r2SCAN run on Ta3WIr4(001) surface (Pmmm, orthorhombic), outermost layer TaIr, subsurface WIr and, on the other side, outermost layer TaIr, subsurface TaIr and WIr finished: average surface energy = 3.19 J/m², mean tensile surface stress τ (in-plane average) = 4.8 N/m
r2SCAN with HSE06 band edges run on ZnRh2Se4 (Fd-3m), Rh on Zn's site finished: unpaired electron number in the q = +2 state = 1, unpaired electron number in the q = -1 state = 2
r2SCAN run on CaCu2O4(110) surface (I41/a, tetragonal), outermost layer half a layer of Ca, subsurface O, from the bulk band edges finished: E_vac − E_CBM = 4.93 eV
DD-RSH-CAM run on alpha-Mg3As2, V(As) center, position 8a, x/a = 0, y/b = 0, z/c = 0 finished: (0/-) acceptor level above the valence band = 2.19 eV, (0/-) acceptor level below the conduction band = 0.13 eV
r2SCAN run on SrPd2GaAl(001) surface (P4/nmm, tetragonal), outermost layer Pd, subsurface 2 Ga finished: work function φ = 4.21 eV
HSE06 run on B1 PbS(111) surface, outermost layer half a layer of Pb, subsurface S, from the bulk band edges finished: ionization potential (IP) = 3.93 eV [experiment: PbS (Fm-3m): ionisation energy 5 eV (photoemission threshold)]
r2SCAN with HSE06 band edges run on Ca4P6O19 (P-1), O vacancy, site 2i at 0.18 0.97 0.44, in the growth that favours it most (remark: further charges may be stable) finished: formation energy with the Fermi level at midgap = 1.84 eV
r2SCAN run on Lu2Ta2O7(100) surface (Fd-3m, cubic), outermost layer 3 O (out of 5 O), subsurface O finished: work function φ = 4.31 eV
HSE06 run on ordered CdTe0.75Se0.25 (P-43m, cubic), In(Cd) center finished: (+/0) donor level above the valence band = 1.43 eV, (+/0) donor level below the conduction band = 0.01 eV
r2SCAN run on GdCu2Si2 (I4/mmm), (101) surface, ending in Gd over Cu and, on the other side, ending in Cu over Si finished: average surface energy = 1.73 J/m², mean tensile surface stress τ (in-plane average) = 0.8 N/m
HSE06 run on β-Si3N4 (P63/m), C on Si's site next to Ge on Si's site finished: total magnetization for charge state q = +1 = 1 μB, total magnetization for charge state q = 0 = 0 μB, total magnetization for charge state q = -1 = 1 μB, total magnetization for charge state q = -2 = 0 μB
r2SCAN run on CuScOSe(101) surface (P4/nmm, tetragonal), outermost layer Sc, subsurface CuO finished: calculated surface gap = 1.15 eV